{"formula": "free-standing (01-11) film of 6 cation layers cut from hexagonal (P-3m1) La2O3", "case": "orientation given for a 3.9 × 3.9 × 6.1 Å bulk cell, uncapped film at its equilibrium in-plane lattice constants, areas referred to the as-cut film", "xc": "r2SCAN+rVV10", "remark": "not checked against measurements", "mean metal–ligand bond distance ⟨d⟩ in metal layer 1 numbered from the surface and averaged over the two faces [Å]": 2.408, "mean metal–ligand bond distance ⟨d⟩ in metal layer 2 numbered from the surface and averaged over the two faces [Å]": 2.443, "mean metal–ligand bond distance ⟨d⟩ in metal layer 3 numbered from the surface and averaged over the two faces [Å]": 2.440}
{"formula": "vacuum-separated ZrO2 (001) slab containing 6 cation planes and constructed from the antipolar orthorhombic structure (space group Pbca)", "case": "hkl for a 10.1 × 5.3 × 5.1 Å cell, ε_biax = -1.5%, bare", "xc": "r2SCAN+rVV10", "remark": "not checked against measurements", "mean metal–ligand bond distance ⟨d⟩ in metal layer 1 numbered from the surface and averaged over the two faces [Å]": 2.063, "mean metal–ligand bond distance ⟨d⟩ in metal layer 2 numbered from the surface and averaged over the two faces [Å]": 2.136, "mean metal–ligand bond distance ⟨d⟩ in metal layer 3 numbered from the surface and averaged over the two faces [Å]": 2.137}
{"formula": "Pca2_1 Hf0.5Zr0.5O2 (011) slab in vacuum (12 cation layers)", "case": "polar c axis, alternating Hf/Zr planes, (1×2) surface cell, 1 O²⁻ added to the positive face and as many removed from the negative face per 75 Å²", "xc": "r2SCAN+rVV10", "remark": "not checked against measurements", "⟨d_bond⟩ in cation layer 1 from the P+ face [Å]": 2.076, "⟨d_bond⟩ in cation layer 2 from the P+ face [Å]": 2.151, "⟨d_bond⟩ in cation layer 3 from the P+ face [Å]": 2.152, "⟨d_bond⟩ in cation layer 4 from the P+ face [Å]": 2.144, "⟨d_bond⟩ in cation layer 5 from the P+ face [Å]": 2.140, "⟨d_bond⟩ in cation layer 6 from the P+ face [Å]": 2.140}
{"formula": "a free-standing (001) film of 6 cation layers cut from β (C2/m) Ga2O3", "case": "indexed on a 12.2 × 3.0 × 5.8 Å cell, 2×1 cell, with 2 NH3 taken up on each face per 37 Å² cell", "xc": "r2SCAN+rVV10", "remark": "not checked against measurements; sensitive to the arrangement of H", "bond length averaged over cation layer 1 counting inward from the surface with the higher vacuum level E_vac [Å]": 1.936, "bond length averaged over cation layer 2 counting inward from the surface with the higher vacuum level E_vac [Å]": 1.930, "bond length averaged over cation layer 3 counting inward from the surface with the higher vacuum level E_vac [Å]": 1.930, "bond length averaged over cation layer 4 counting inward from the surface with the higher vacuum level E_vac [Å]": 1.931, "bond length averaged over cation layer 5 counting inward from the surface with the higher vacuum level E_vac [Å]": 1.931, "bond length averaged over cation layer 6 counting inward from the surface with the higher vacuum level E_vac [Å]": 1.935}
{"formula": "a free-standing (110) film of 3 cation layers cut from α-PbO2-type (Pbcn) TiO2", "case": "indexed on a 4.5 × 5.5 × 4.9 Å cell, bare", "xc": "r2SCAN+rVV10", "remark": "not checked against measurements", "mean metal–ligand bond distance ⟨d⟩ in metal layer 1 numbered from the surface and averaged over the two faces [Å]": 1.906, "mean metal–ligand bond distance ⟨d⟩ in metal layer 2 numbered from the surface and averaged over the two faces [Å]": 1.938}
{"formula": "Pca2_1 HfO2 (101) slab in vacuum (12 cation layers)", "case": "without surface passivation, polar axis along [001]", "xc": "r2SCAN+rVV10", "remark": "not checked against measurements; it may have no barrier to the lower form; only metastable", "⟨d_bond⟩ in cation layer 1 from the P+ face [Å]": 2.061, "⟨d_bond⟩ in cation layer 2 from the P+ face [Å]": 2.119, "⟨d_bond⟩ in cation layer 3 from the P+ face [Å]": 2.125, "⟨d_bond⟩ in cation layer 4 from the P+ face [Å]": 2.121, "⟨d_bond⟩ in cation layer 5 from the P+ face [Å]": 2.122, "⟨d_bond⟩ in cation layer 6 from the P+ face [Å]": 2.119}
{"formula": "substrate-free film of 6 cation layers cut parallel to (0001) from a wurtzite-type GaN crystal (P63mc)", "case": "2×2 lateral cell of 35 Å², positive face decorated with NH2⁻ and negative face with H⁺, 3 per face per cell", "xc": "r2SCAN+rVV10", "remark": "not checked against measurements", "⟨d_bond⟩ in cation layer 1 from the P+ face [Å]": 1.962, "⟨d_bond⟩ in cation layer 2 from the P+ face [Å]": 1.950, "⟨d_bond⟩ in cation layer 3 from the P+ face [Å]": 1.948, "⟨d_bond⟩ in cation layer 4 from the P+ face [Å]": 1.948, "⟨d_bond⟩ in cation layer 5 from the P+ face [Å]": 1.949, "⟨d_bond⟩ in cation layer 6 from the P+ face [Å]": 1.937}
{"formula": "a free-standing (001) film of 6 cation layers cut from θ (C2/m) Al2O3", "case": "indexed on a 11.8 × 2.9 × 5.6 Å cell, bare", "xc": "r2SCAN+rVV10", "remark": "not checked against measurements; it may have no barrier to the lower form; only metastable", "mean metal–ligand bond distance ⟨d⟩ in metal layer 1 numbered from the surface and averaged over the two faces [Å]": 1.800, "mean metal–ligand bond distance ⟨d⟩ in metal layer 2 numbered from the surface and averaged over the two faces [Å]": 1.817, "mean metal–ligand bond distance ⟨d⟩ in metal layer 3 numbered from the surface and averaged over the two faces [Å]": 1.856}
{"formula": "substrate-free film of 2 cation layers cut parallel to (0001) from a wurtzite-type AlN crystal (P63mc)", "case": "(2×2) surface cell of 33 Å², F⁻ added to the positive face and H⁺ to the negative face, 3 of each", "xc": "r2SCAN+rVV10", "remark": "not checked against measurements", "⟨d_bond⟩ in cation layer 1 from the P+ face [Å]": 1.854, "⟨d_bond⟩ in cation layer 2 from the P+ face [Å]": 1.878}
{"formula": "substrate-free film of 3 cation layers cut parallel to (0001) from a wurtzite-type ZnO crystal (P63mc)", "case": "bare, faces named by its polarization as cut", "xc": "r2SCAN+rVV10", "remark": "not checked against measurements; the film left that phase as it relaxed, and what it became depends on the search", "⟨d_bond⟩ in cation layer 1 from the P+ face [Å]": 1.873, "⟨d_bond⟩ in cation layer 2 from the P+ face [Å]": 1.874, "⟨d_bond⟩ in cation layer 3 from the P+ face [Å]": 1.872}
{"formula": "3-cation-layer CeO2(111) slab (fluorite, Fm-3m) in vacuum", "case": "clean surface", "xc": "r2SCAN+rVV10", "remark": "not checked against measurements", "mean metal–ligand bond distance ⟨d⟩ in metal layer 1 numbered from the surface and averaged over the two faces [Å]": 2.342, "mean metal–ligand bond distance ⟨d⟩ in metal layer 2 numbered from the surface and averaged over the two faces [Å]": 2.346}